Calculated properties

According to r2SCAN+rVV10, a surface O atom (bonded to 3 Hf, and to B of the adsorbate; 3.6 Å below the adsorbate-free surface's top heavy atom) beside intact adsorbed BH3 on am-HfO₂ with a surface OH concentration of 6.7 per nm² (coverage 0.84 per nm²) (remark: one small patch, and a learned potential made the glass) has a min. O-Hf bond distance of 2.11 Å, a largest bonded O–Hf distance of 2.38 Å and a surface–adsorbate O–B bond length of 1.51 Å.